First-principles data

Cs2CoF6 (I4/mmm) / r2SCAN / formation energy -2.58 eV per atom